1. tetragonal WV4C4 (space group I4/m): SG4 energy of formation -0.50 eV per atom
2. monoclinic BiNbO4 (bismuth orthoniobate) (space group P2/c): DFT-LDA (remark: doubtful: it includes the strain energy of another functional's geometry) energy of formation -2.48 eV per atom
3. monoclinic GaAl2YN4 (space group Pm): r2SCAN+SOC energy of formation -1.24 eV per atom
4. orthorhombic Hf4CN (space group Cmmm): r²SCAN energy of formation -1.05 eV per atom
5. monoclinic ordered K0.5Na1.5N2Cl (space group Cm): GGA-PBEsol energy of formation -0.77 eV per atom
6. tetragonal SnRaLi2Se4 (space group I-42m): r2SCAN+D3(BJ) energy of formation -1.35 eV per atom
7. tetragonal ZrGeO4 (zirconium orthogermanate) (space group I-4m2): r²SCAN energy of formation -2.63 eV per atom
8. tetragonal Ni2TiSi2 (space group I4/mmm): DFT-LDA energy of formation -0.73 eV per atom
9. monoclinic ordered In0.5Ga0.25Al0.25Sb0.75P0.25 (space group Cm): WC (remark: doubtful: it includes the strain energy of another functional's geometry) energy of formation -0.12 eV per atom
10. ZnGa2SnN4 (space group I-4): PET-OMAD-S+D3(BJ) (machine-learned potential) energy of formation -0.40 eV per atom
11. tetragonal Ru3Ti2Ta (space group P4/mmm): SCAN (remark: doubtful: it includes the strain energy of another functional's geometry) energy of formation -0.76 eV per atom
12. tetragonal CuSn2ZrN (space group P4/mmm): r²SCAN energy of formation 0.13 eV per atom
13. L21-AlTiNi2: PET-OMat-S (machine-learned potential) energy of formation -0.63 eV per atom
14. monoclinic SnSrS2 (space group Pm): PET-OMat-S (machine-learned potential) energy of formation -1.30 eV per atom
15. trigonal ordered Hg0.125Zn0.875S0.875Se0.125 (space group P3m1): GGA-PBEsol energy of formation -0.72 eV per atom
16. tetragonal Ga2BaGe2 (space group I4/mmm): r²SCAN energy of formation -0.39 eV per atom